DFT results

Neutral H at an interstitial site in hexagonal SnGaCu6 in P-6m2 (24-atom cell, chemical potentials of the pure elements) was studied in SCAN (remark: doubtful: it includes the strain energy of another functional's geometry), where its defect formation energy equals 0.50 eV.
orthorhombic AlMo3(010) in Immm (film thickness 4.4 Å) was studied in PBE, where its mean distance to the nearest neighbour equals 2.609 Å, its distance between the film's outermost nuclei equals 2.368 Å and its shortest distance between two atoms equals 2.523 Å.
Within PBEsol, a neutral Cr-site vacancy in trigonal CrMo2TaN4 in P3m1 (calculated in a cell of 32 atoms) (remark: doubtful) is found to have a mean outward shift of the defect site's first shell of neighbours of 0.053 Å and a largest shift of a host atom of 0.161 Å.
Within HSE06@PBE, a 2D form of monoclinic In2SeS in Cm (2 ML) is found to have an electron affinity of 4.40 eV.
Within r²SCAN, hexagonal RuMo(11-20) in P-6m2 (film thickness 5.5 Å) is found to have a density of states within about 0.2 eV of the Fermi level of 1.098 states/eV per atom.
A (001) thin film of VC (about 8 Å thick, with titanium in place of the outermost vanadium) was studied in PBEsol, where its work function equals 4.10 eV.
rhombohedral Al4GaSb5(11-20) in R3m (film thickness 4.3 Å) was studied in BLYP+D3, where its ionization energy equals 4.64 eV.
Within PET-MAD-S 1.6 (machine-learned potential), a 2D form of Bi6Te6Se2S (remark: doubtful: the cell and its end members may not have kept one structure) is found to have an energy of mixing from Bi2Te2Se and Bi2Te2S as such sheets of 1.918 meV/atom.